BSe, carbon atom occupying a boron lattice site in a sheet, 1/32 substitution by r2SCAN+D3(BJ)-ATM -> work function φ 3.40 eV
VLuO4, (001)-oriented film, ca. 8 Å thick, in the ordered crystal's own setting by HLE16 -> ionisation energy 8.91 eV
(001) tetragonal Co4LaB4 surface [P4_2/n], film thickness 7.5 Å by r2SCAN+rVV10 -> calculated E_gap 0.00 eV
tetragonal RuNiCaGe2 [I-4m2], neutral nickel antisite on the germanium site, 25-atom supercell, elemental reference states by MACE-MPA-0 (machine-learned potential) -> formation enthalpy 1.51 eV